Simulation summary

r2SCAN0 run on BiLa₂SbO₈ (I4̄, #82) (remark: doubtful: it includes the strain energy of another functional's geometry) finished: ΔH_mix relative to LaBiO₄ (I41/a) and LaSbO₄ (I41/a) = 2.832 meV atom⁻¹